Simulation summary

Task: estimate the r²SCAN result for AlPtV6 in No. 200.
Answer: universal anisotropic index 0.23

Task: estimate the HSE result for n-type conduction in La5B4N9 in No. 57.
Answer: highest power factor normalised by the relaxation time at 300 K 8.0 ×10¹⁰ W/(m K² s), highest power factor normalised by the relaxation time at 600 K 19 ×10¹⁰ W/(m K² s) and highest power factor normalised by the relaxation time at 900 K 25 ×10¹⁰ W/(m K² s)

Task: estimate the r²SCAN+rVV10 result for Ba4PtCuZn2 in Amm2.
Answer: energy above the ground-state hull 18 meV atom⁻¹, cohesive energy (E_coh) 3.16 eV atom⁻¹, total DOS at the Fermi energy 0.77 per eV per atom, bare linear specific-heat coefficient γ_b 14.56 mJ/(mol K²) and volumetric mass density 5.33 g/cm³

Task: estimate the HSE result for oxygen incorporated on the arsenic sublattice in GeSi2As3 in No. 12 (Wyckoff position 4i (0.33, 0, 0.33)).
Answer: (-1/+1) transition level above the valence band 0.30 eV and (-1/+1) transition level below the conduction band 0.95 eV

Q: What does r²SCAN give for Pt2Rh6Nb in No. 12?
A: The electric field gradient V_zz at Pt is -3.33 ×10²¹ V/m² and the Pt quadrupolar asymmetry parameter η_Q is 0.12.

Q: What does r²SCAN + spin-orbit coupling give for free holes in InCa2N in No. 63 (remark: The undoped crystal's own electrons and holes change the coefficient by 10 μV/K or more up to 10²¹ per cm³ at 300 K, up to 10²¹ at 600 K and up to 10²¹ at 900 K, and the second set's often at heavier doping and lower temperature too. Those values hang on the overlap, and on giving electrons and holes the same relaxation time. r2SCAN can close a real gap. HSE06 gives these bands no gap)?
A: The absolute Seebeck coefficient S(T = 300 K) at doping level N = 1e+21 cm⁻³ is 7 uV/K.

Task: estimate the r²SCAN result for Ga2AuPdBa in No. 129.
Answer: electric field gradient V_zz at Au 10.8 ×10²¹ V/m², Au quadrupolar asymmetry parameter η_Q 0.00, abs(C_Q) for Au 143 MHz and highest NQR transition frequency for Au 71.7 MHz

Q: What does r²SCAN with HSE06 band edges give for zirconium incorporated on the lanthanum sublattice in La4Si2O7Se3 in No. 141 (Wyckoff site 16h, x = 0, y = 0.01, z = 0.33, growth conditions giving the lowest defect formation energy)?
A: The E_form at the VBM (q = +2) is 0.23 eV and the E_form at the VBM (q = +1) is 0.02 eV.